| compound | system | theory | shortest bond length between an Si atom of the adsorbate and an Cu atom of the surface [Å] |
|---|---|---|---|
| SiH3(NMe2) adsorbed on bare Cu(111) | molecularly adsorbed at 1.14 per nm² | rev-vdW-DF2 | 2.36 |